First-principles data

r²SCAN gives Sc5Ge3 in P63/mcm a λ⟨ω²⟩ (r2SCAN) of 122 meV², a logarithmic moment ω_log of the Eliashberg spectral function at the r2SCAN level of 20.1 meV and a thermodynamic critical field μ₀H_c(T = 0 K) of 0 mT.

r²SCAN gives Sr₂CaSi₂N₂ in P2₁/m a λ⟨ω²⟩ (r2SCAN) of 275 meV² and a logarithmic moment ω_log of the Eliashberg spectral function at the r2SCAN level of 25.1 meV.

r²SCAN predicts that YNiIn₂ in Cmcm has a λ⟨ω²⟩ (r2SCAN) of 57 meV² and a logarithmic moment ω_log of the Eliashberg spectral function at the r2SCAN level of 13.0 meV.

r²SCAN predicts that HfZrMo₄ in F4̄3m has a λ⟨ω²⟩ (r2SCAN) of 126 meV² and a logarithmic moment ω_log of the Eliashberg spectral function at the r2SCAN level of 18.7 meV.

r²SCAN gives Hf2ZrO in Cc a λ⟨ω²⟩ (r2SCAN) of 104 meV² and an ω_ln of 16.5 meV.

r²SCAN predicts that Ag3O in P-31m has a λ⟨ω²⟩ (r2SCAN) of 92 meV² and a logarithmic moment ω_log of the Eliashberg spectral function at the r2SCAN level of 16.5 meV.

r²SCAN gives Ho₄S₃ in R3̄m a λ⟨ω²⟩ (r2SCAN) of 91 meV² and an ω_ln of 12.2 meV.

r²SCAN gives Sc5O7 in C2/m a λ⟨ω²⟩ (r2SCAN) of 654 meV² and a logarithmic moment ω_log of the Eliashberg spectral function at the r2SCAN level of 39.8 meV.